First-principles data

We ran PBE on the (100) surface of Rh2LaAs2 (P4/nmm) (d_slab = 4.3 Å) and found that its N(E) within ~0.2 eV of EF is 0.922 states/eV per atom.
We ran PBE on the (001) surface of NbWSi4 (I4_1/amd) (d_slab = 4.0 Å) and found that its N(E) within ~0.2 eV of EF is 1.024 states/eV per atom.